Simulation summary

We ran r²SCAN+rVV10 on Nb3Sn(110) grown on cubic ZnS(110) (remark: this method failed a lab check: work of separation) and found that its interface separation energy is 2.93 J/m².
We ran r²SCAN+rVV10 on ScAl3(111) grown on CaF2(111) (remark: this method failed a lab check: work of separation) and found that its interface separation energy is 0.464 J/m².
We ran r²SCAN+rVV10 on K2S(111) grown on Na2Te(111) and found that its interface separation energy is 0.566 J/m², its shortest nearest-neighbour distance across the interface is 2.74 Å and its interface dipole potential is -0.878 eV.
When LaOCl(001) grown on hexagonal CdS(10-10) is calculated with r²SCAN+rVV10, the interface separation energy is 0.332 J/m², the shortest nearest-neighbour distance across the interface is 3.30 Å and the interface dipole potential is -0.0138 eV.
When TiRe(110) grown on MgO(100) is calculated with r²SCAN+rVV10 (remark: this method failed a lab check: work of separation), the interface separation energy is 1.08 J/m².
When SrF2(110) grown on FeSe2(101) is calculated with r²SCAN+rVV10, the interface separation energy is 0.266 J/m², the shortest nearest-neighbour distance across the interface is 3.25 Å and the interface dipole potential is -0.0802 eV.
When RbLaO2(10-14) grown on YPtSb(110) is calculated with r²SCAN+rVV10, the interface separation energy is 0.919 J/m², the shortest nearest-neighbour distance across the interface is 2.17 Å and the interface dipole potential is -2.73 eV.
We ran r²SCAN+rVV10 on KCl(100) grown on LuNiSb(100) and found that its interface separation energy is 0.709 J/m², its shortest nearest-neighbour distance across the interface is 2.63 Å and its interface dipole potential is -2.56 eV.
When R-3 MgTiO3(0001) on R-3 ZnTiO3(0001) is calculated with r²SCAN+rVV10, the interface separation energy is 2.31 J/m², the shortest nearest-neighbour distance across the interface is 2.16 Å and the interface dipole potential is -0.466 eV.
We ran r²SCAN+rVV10 on AlN(0001)A grown on B6As(0001) and found that its interface separation energy is 2.80 J/m², its shortest nearest-neighbour distance across the interface is 1.38 Å and its interface dipole potential is 0.593 eV.
When CsF(100) grown on SrS(100) is calculated with r²SCAN+rVV10, the interface separation energy is 0.610 J/m², the shortest nearest-neighbour distance across the interface is 2.64 Å and the interface dipole potential is -2.31 eV.
When Fm-3m Ir(100) on Cmcm VB(010) is calculated with r²SCAN+rVV10, the interface separation energy is 6.36 J/m², the shortest nearest-neighbour distance across the interface is 2.30 Å and the V_CPD is 1.79 eV.
When Zr5Te4(110) grown on ZnSiN2(100) is calculated with r²SCAN+rVV10 (remark: this method failed a lab check: work of separation), the interface separation energy is 1.22 J/m².
We ran r²SCAN+rVV10 on Os(0001) grown on Mg3Sb2(10-11), fit 2 (remark: this method failed a lab check: work of separation) and found that its interface separation energy is 2.10 J/m².
When BeTe(110) grown on BeS(110) is calculated with r²SCAN+rVV10, the interface separation energy is 0.163 J/m², the shortest nearest-neighbour distance across the interface is 3.57 Å and the interface dipole potential is -0.0520 eV.
We ran r²SCAN+rVV10 on TaS2(0001) grown on Zn(0001) and found that its interface separation energy is 0.845 J/m², its shortest nearest-neighbour distance across the interface is 2.45 Å and its V_CPD is 1.88 eV.
We ran r²SCAN+rVV10 on SrMnO3(100) grown on K2PaF7(11-1) and found that its interface separation energy is 0.729 J/m², its shortest nearest-neighbour distance across the interface is 1.92 Å and its interface dipole potential is 0.776 eV.
We ran r²SCAN+rVV10 on TiN(100) grown on AlInAs2(001) [zincblende (100)] (remark: this method failed a lab check: work of separation) and found that its interface separation energy is 1.04 J/m².
We ran r²SCAN+rVV10 on HfS2(0001) grown on cubic HfO2(111) and found that its interface separation energy is 0.443 J/m², its shortest nearest-neighbour distance across the interface is 3.27 Å and its interface dipole potential is -0.590 eV.
When AlN(0001)B grown on 4H SiC(0001)A, fit 3 is calculated with r²SCAN+rVV10, the interface separation energy is 7.22 J/m², the shortest nearest-neighbour distance across the interface is 1.82 Å and the interface dipole potential is -1.74 eV.
We ran r²SCAN+rVV10 on GeS(001) grown on InSe(0001) (P-6m2) and found that its interface separation energy is 0.193 J/m², its shortest nearest-neighbour distance across the interface is 3.33 Å and its interface dipole potential is 0.0535 eV.
We ran r²SCAN+rVV10 on SrF2(110) grown on CsS(101) and found that its interface separation energy is 0.503 J/m², its shortest nearest-neighbour distance across the interface is 2.80 Å and its interface dipole potential is 1.08 eV.
When KBr(100) grown on BaSiO3(001) is calculated with r²SCAN+rVV10, the interface separation energy is 0.304 J/m², the shortest nearest-neighbour distance across the interface is 2.71 Å and the interface dipole potential is 0.350 eV.
We ran r²SCAN+rVV10 on Pm-3m Na3OCl(100) on Pnna GeAsSe(001) and found that its interface separation energy is 0.366 J/m², its shortest nearest-neighbour distance across the interface is 2.61 Å and its interface dipole potential is -0.757 eV.
When WC(10-10) grown on NiAl(110) is calculated with r²SCAN+rVV10, the interface separation energy is 3.85 J/m², the shortest nearest-neighbour distance across the interface is 1.87 Å and the V_CPD is 0.511 eV.
We ran r²SCAN+rVV10 on AuSn(10-10) grown on NaBr(100), fit 2 (remark: this method failed a lab check: work of separation) and found that its interface separation energy is 0.215 J/m².
We ran r²SCAN+rVV10 on PdCoO2(01-15) grown on Rh(111) and found that its interface separation energy is 2.93 J/m², its shortest nearest-neighbour distance across the interface is 2.12 Å and its V_CPD is -1.07 eV.
When CdBr2(0001) [4H polytype] grown on Ag2BaSnS4(100), fit 2 is calculated with r²SCAN+rVV10, the interface separation energy is 0.180 J/m², the shortest nearest-neighbour distance across the interface is 3.52 Å and the interface dipole potential is -0.306 eV.
We ran r²SCAN+rVV10 on V2O5(001) grown on CaCrO4(100) and found that its interface separation energy is 0.356 J/m², its shortest nearest-neighbour distance across the interface is 2.54 Å and its interface dipole potential is -0.389 eV.
When BaSiO3(001) grown on KHoS2(10-14) is calculated with r²SCAN+rVV10, the interface separation energy is 0.611 J/m², the shortest nearest-neighbour distance across the interface is 2.18 Å and the interface dipole potential is -0.981 eV.
We ran r²SCAN+rVV10 on NaBr(100) grown on TiO2(100) (P42/mnm) and found that its interface separation energy is 0.192 J/m², its shortest nearest-neighbour distance across the interface is 2.67 Å and its interface dipole potential is 0.225 eV.
When TiN(100) grown on KSmS2(10-14) is calculated with r²SCAN+rVV10 (remark: this method failed a lab check: work of separation), the interface separation energy is 0.582 J/m².